First-principles data

r2SCAN meta-GGA predicts that Si-site Sb at the commensurate B20 CoSi(001)/TiN(111) heterointerface, Ti-terminated on the TiN side (interfacial solute density of one atom per 1.15 nm², 6:15 surface cells in coincidence at 0°, TiN side strained by 1.5% and -2.4%) (remark: this method missed its lab check; an idealized interface, with no sites tried inside the TiN; the host has moments that may be an artifact; the interface was relaxed in a higher electronic state; the conductor would break within itself first) has a change in ideal work of separation per segregant atom, Rice-Wang thermodynamic model, segregant on the CoSi fracture surface (negative if embrittling) of -1.69 eV and a change in Griffith work of interfacial separation due to the solute, per unit area, solute on the CoSi free surface after cleavage of -0.24 J/m^2.

DFT (PBEsol) predicts that rutile TiO2 with 1 Sr for Ti and 1 O vacancy in 8 formula units (lowest arrangement found, stress-free, space group Cm, the ideal rutile cell's axes a ≤ b, single domain at 0 K and fixed strain) (remark: the same calculation in r2SCAN+rVV10 missed its lab check; undoped rutile TiO2 comes out much too soft) has a dielectric constant along b between fields of ±1 MV/cm of 29.8, an induced polarization ΔP_b at 1 MV/cm (E ∥ b, polarity with the weaker response) of 2.50 μC/cm², a b-axis energy storage density (ESD) at 1 MV/cm in the stiffer sense of 1.23 J/cm³, a P(1 MV/cm) − P(0) along the softer sense of b of 2.60 μC/cm² and a b-axis energy storage density (ESD) at 1 MV/cm in the softer sense of 1.29 J/cm³.

RPBE gives F at the Σ5 (210)[001] symmetric tilt grain boundary in fcc Cu (one solute atom per 0.86 nm²) (remark: only its sign in r2SCAN was checked against measurements) a Rice-Wang change in work of separation per solute atom, solute at its most stable site on either fracture surface (negative if embrittling) of -1.52 eV.

ωB97M-V//r2SCAN+rVV10 gives the reaction O-H* + BBr3 → O-BBr2* + HBr (first ligand exchange) on α-cristobalite SiO2(101) with 4.9 Q3 silanols (single Si-OH) per nm² (surface supercell of 1.63 nm²) (remark: r2SCAN+rVV10 missed its lab check on barriers) a transition-state energy relative to the adsorbed state of 0.39 eV, an E_TS − E(separated reactants) of -0.47 eV, a backward barrier from the adsorbed products of 0.72 eV and an overall kinetic barrier for reaction and desorption (largest cumulative climb between any state and a later one) of 0.39 eV.

ωB97X-D3(BJ) gives gaseous Bi(SH)3⁻ (doublet, anion of: tris(sulfanyl)bismuth) a charge on the Bi atom from Hirshfeld population analysis (HPA) of 0.18 e, a least positive Hirshfeld charge on one sulfanyl ligand of -0.47 e, a most positive Hirshfeld charge on one sulfanyl ligand of -0.26 e, a Hirshfeld spin population on the Bi atom of 0.78, a lowest Hirshfeld spin population on one sulfanyl ligand of 0.06 and a highest Hirshfeld spin population on one sulfanyl ligand of 0.08.

transition-state theory on optB88-vdW//r2SCAN+rVV10 predicts that the reaction O-H* + hexyne → O-(hexyne·H)* (hexyne = 3-hexyne) on amorphous Ta2O5 surface bearing 4.7 OH groups per nm² (at a gas pressure of 10 Pa, in a 1.27 nm² simulation cell) (remark: r2SCAN+rVV10 missed its lab check on sticking probabilities; a lower path may exist; one patch of a glass that a learned potential made; the saddle may be that of another motion; the slab has a lower form) has an Arrhenius activation energy E_a with the adsorbed state as initial state, T = 250 °C of 1.35 eV, a log k (base 10, k in s⁻¹) for the surface reaction from the adsorbed state at 250 °C of -1.6, a log10 of the reverse rate constant in s⁻¹ at 250 °C of -6.4 and a log10 γ (γ = reaction probability per collision) at 250 °C of -9.2.

r2SCAN+rVV10 gives magnesium- and fluorine-doped TiO2 anatase (1 Mg in place of titanium and 2 F in place of oxygen in 16 formula units) (minimum-energy configuration among those examined, symmetry C2, at zero applied stress) (remark: not checked against measurements) a normalised weight w_O at the valence band edge of 0.97 and a fraction of Ti character at the bottom of the conduction band of 0.98.

DFT-LDA predicts that polar orthorhombic (Pca21) Hf0.5Zr0.5O2 with Gd on 6.25% of the cation sites and compensating vacancies on 1.56% of the O sites (uniform switching through the tetragonal structure, (001) film, ε_biax = -3%, one quasirandom Hf15Zr15Gd2O63 cell) (remark: not checked against measurements) has a polarization switching barrier of 37.9 meV per formula unit, a ΔE between final and initial polarization states, E_final − E_initial, with dopants kept on their original sites of 23.3 meV per formula unit and a spontaneous polarization P_s (half the switched charge along c) of 57.4 μC/cm².

transition-state theory with Eckart tunneling on ωB97M-V//ωB97X-D3(BJ) predicts that the silyl-transfer reaction AlF3 + SiH2Cl2 → Al(SiHCl2)F2 + HF in the gas phase (remark: not checked against measurements) has a log10 k at 100 °C (high-pressure limit, k in cm³ molecule⁻¹ s⁻¹) of -37.8, a log10 k at 200 °C (high-pressure limit, k in cm³ molecule⁻¹ s⁻¹) of -32.6, a log10 k at 300 °C (high-pressure limit, k in cm³ molecule⁻¹ s⁻¹) of -29.3 and a log10 k at 400 °C (high-pressure limit, k in cm³ molecule⁻¹ s⁻¹) of -26.9.

ωB97X-D3(BJ) predicts that gaseous FeH(CO)⁺ (quintet, cation of: carbonylhydridoiron) has a distance between the iron and hydrogen atoms of 1.573 Å, a distance between the iron and carbon atoms of 2.193 Å and a bond angle ∠(C–Fe–H) of 141 deg.

r2SCAN+rVV10 predicts that single platinum adatom on suspended monolayer MoS2 (1H polytype) without defects (at the first-order saddle point of the penetration path) has a structural deformation energy of the sheet of 7.44 eV.

PBE0-D3(BJ)//ωB97X-D3(BJ) gives the reactant complex of the gas-phase abstraction Ni(tmeda)Cl2 + CH3 → Ni(CH3N(CH2)CH2CH2N(CH3)CH3)Cl2 + CH4 (doublet; tmeda: tetramethylethylenediamine) (remark: not checked against measurements; spin-contaminated) an enthalpy minus the summed enthalpies of the isolated reactants, all at 298 K of -53.4 kJ mol⁻¹.

r2SCAN meta-GGA gives an H atom (neighbours Zn at 1.70 Å (which has 3 O), Zn at 1.76 Å (3 O); nearest O at 2.80 and 2.83 Å) at interstitial H (charge -1; as H on metal; nearest metals Zn at 1.7 Å, Zn at 1.8 Å, Zn at 2.6 Å, Zn at 3.3 Å and Zn at 3.3 Å) in gallium zinc oxide (amorphous, 1 Ga per 5 Zn) (remark: such values missed their lab check, which had only other elements; a learned potential made the glass; usually not the lowest form at this charge) a NQCC C_Q for ²H of 0.066 MHz and an EFG tensor asymmetry of 0.10.

LAK + Landauer transport gives the Σ55 (9-52)[11-2] symmetric tilt grain boundary in bcc Nb (remark: the same calculation in r2SCAN missed its lab check) a specific resistance of 0.675 fΩ m², a ⟨R⟩, average electron reflection probability of 55.7 % and an areal Landauer conductance of 0.8249 ×10¹⁵ S/m².

HISS + transition-state theory with r2SCAN prefactors predicts that an O vacancy in amorphous In-Ga-Zn oxide (In:Ga:Zn = 1:3:2) (168-atom sample no. 1) (remark: a learned potential made the glass; not checked against measurements; corrected for the glass's own relaxation) has an activation energy of the defect's diffusivity at charge +2, 100 to 400 °C of 1.82 eV and a log₁₀(D₀ / cm² s⁻¹) for charge state +2, 100–400 °C of -1.4.

DFT (PBEsol) predicts that Al0.75Sc0.25N in the sodium chloride structure with Ca occupying 6.25% of the cation positions and 2.08% of the N positions left vacant to balance the charge (no applied stress, one SQS realization with cell contents Al33Sc12Ca3N47) (remark: not checked against measurements) has an a of 4.228 Å.

HISS predicts that an interstitial N2 molecule in amorphous In-Ga oxide (In:Ga = 2:1) (at a site beside a void where it rests at charge 0 as an N2 molecule, with N bonded to no metal, and N bonded to no metal, Fermi level at the conduction band minimum, against N2 gas) (remark: a learned potential made the glass; not checked against measurements; without dispersion; one site in one model) has a defect formation energy, q = 0 of 2.27 eV.

r2SCAN+rVV10 gives one Ir atom on free-standing monolayer 1H-WS2 with one S vacancy in the upper face (remark: not checked against measurements; from below, a trap on the path costs more to leave) a top-to-bottom penetration barrier (E_b) from the as-landed adsorbed state of 4.88 eV and an out-of-plane diffusion barrier across the sheet from the bottom side, from the landing site of 2.26 eV.

r2SCAN+rVV10 predicts that a free-standing (011) film of 5 cation layers cut from antipolar orthorhombic (Pbca) ZrO2 (indexed on a 10.1 × 5.3 × 5.1 Å cell, bare) (remark: not checked against measurements) has a mean bond length in cation plane 1 from each surface, averaged over both sides of 2.065 Å, a mean bond length in cation plane 2 from each surface, averaged over both sides of 2.140 Å and a mean bond length in cation plane 3 from each surface, averaged over both sides of 2.155 Å.

ωB97M-V/SMD//B3LYP-D4 predicts that the aqueous Si(SiH3)F2-SiH3 + H2O reaction assisted by HF (Si–Si cleavage in a cluster model of silicon) (associative alternative to the lowest reaction path identified, at 1 M etchant with 3 more explicit waters) (remark: this method missed its lab check) has a Gibbs energy of activation at 25 °C taken as the largest increase from the reactants or any preceding minimum of 100.1 kJ mol⁻¹.

TASK on r2SCAN geometries predicts that boron-doped Si3Ge (P-4m2) containing 2.5×10²⁰ cm⁻³ of substitutional B_Ge (2.08% of that sublattice) (ordered-alloy model without spin-orbit coupling, periodic arrangement of neutral dopant atoms, undoped bulk r2SCAN cell dimensions) (remark: not checked against measurements) has an energy of the conduction valley at 0.33 of the way from Γ to Z relative to the band edge (undoped host) of 0.254 eV and a change on doping in the energy of the conduction valley at 0.33 of the way from Γ to Z relative to the band edge of -0.008 eV.

r2SCAN+rVV10 gives calcium and vanadium co-doped AlN, hexagonal BN-like polymorph with planarity enforced, 16.7% and 8.33% of cation sites respectively (no applied stress, one SQS realization with cell contents Al36Ca8V4N48) an ECN of Al of 4.4, a mean bond length at Al sites of 1.964 Å, an ECN of Ca of 4.9, a mean bond length at Ca sites of 2.221 Å, an ECN of V of 4.0 and a mean bond length at V sites of 1.886 Å.

HISS predicts that a hydrogen interstitial defect (H(i)) in carbon (Fd-3m) (spin magnetic moments of 1 and 0 μB in charge states 0 and -1, respectively) (remark: this method missed its lab check) has a charge-state transition level (-1/0) referenced to the VBM of 4.45 eV and a charge-state transition level (-1/0) under the CBM of 1.57 eV.

RPBE predicts that a sulfur substitutional (S(Ru)) in hexagonal close-packed ruthenium (remark: the same calculation in PBEsol missed its lab check) has a lowest principal elastic dipole moment (positive sign: defect expands the lattice) of 1.9 eV, an intermediate eigenvalue of the elastic dipole tensor (positive for lattice expansion) of 1.9 eV and a largest principal value of the elastic dipole tensor (positive for lattice expansion) of 6.9 eV.